First-principles data

- triclinic Cr2O6VZn [P1]: r2SCAN+U energy above the ground-state hull 76 meV/atom, mass per unit volume 5.30 g/cm3
- rhombohedral Mg3Pd3Sc [R3m]: r2SCAN C_abs/V of a small sphere in water (400–700 nm) 26 μm²/μm³, C_abs/V of a small sphere in water (700–1350 nm) 4.0 μm²/μm³